Calculated properties

Q: What does r2SCAN give for YCoSi₂ in No. 11?
A: The plasma frequency ω_p is 3.67 eV, the Fermi-surface rms average of v_F is 4.81 ×10⁵ m/s, the ρ·λ is 18.4 ×10⁻¹⁶ Ω m², the plasma frequency along the direction where it is lowest is 2.76 eV, the plasma frequency along the direction where it is highest is 4.52 eV and the ρλ product along the best axis is 12.5 ×10⁻¹⁶ Ω m².

Task: estimate the HSE06 result for MgScGaS₄ in No. 62.
Answer: calculated band gap 2.86 eV

Q: What does HSE06 give for C9H11FN6O2 in P-1?
A: The calculated direct band gap is 4.23 eV and the calculated E_gap with SO coupling is 4.23 eV.

Task: estimate the r2SCAN result for Sr₄Zn₂Ga in No. 166.
Answer: stiffness coefficient c11 43.7 GPa, stiffness coefficient c12 15.4 GPa, stiffness coefficient c13 10.6 GPa, stiffness coefficient c33 40.4 GPa, stiffness coefficient c44 14.5 GPa and stiffness coefficient c14 0.8 GPa

Task: estimate the r2SCAN with spin–orbit coupling result for α-Na₂S₂.
Answer: spin splitting ΔE_VB 0.00 meV and SOC-induced conduction-band spin splitting 0.00 meV

Q: What does HSE06 give for CsBiHgTe₃ in No. 63?
A: The calculated direct band gap is 1.16 eV, the calculated E_gap with SO coupling is 0.44 eV and the calculated lowest direct energy gap with spin–orbit effects is 0.55 eV.

Task: estimate the HSE06 result for C₆H₆I₂N₂O in No. 2.
Answer: calculated direct band gap 3.05 eV, calculated E_gap with SO coupling 2.71 eV and calculated lowest direct energy gap with spin–orbit effects 2.81 eV

Task: estimate the r2SCAN result for Hf₂Cr₃Fe in No. 12.
Answer: plasma frequency ω_p 3.15 eV, Fermi-surface rms average of v_F 3.21 ×10⁵ m/s, ρ·λ 17.1 ×10⁻¹⁶ Ω m², plasma frequency along the direction where it is lowest 2.99 eV, plasma frequency along the direction where it is highest 3.45 eV and ρλ product along the best axis 15.0 ×10⁻¹⁶ Ω m²

Task: estimate the r2SCAN result for La3Ga4Ge4 in Immm.
Answer: wavelength of the reflectance dip 450 nm and reflectivity at the dip 51 %

Q: What does r2SCAN give for Ti6IrGa in Pm-3?
A: The magnetic moment at the Ti site is 0.44 Bohr magnetons, the magnetic moment at the Ir site is -0.09 Bohr magnetons and the magnetic moment at the Ga site is -0.04 Bohr magnetons.

Task: estimate the r2SCAN result for ScTi3Ni4 in R-3m.
Answer: wavelength of the reflectance dip 600 nm and reflectivity at the dip 42 %

Task: estimate the r2SCAN result for Li₂BaNb₂O₇ in No. 12.
Answer: atomic volume 12.0 Å³ per atom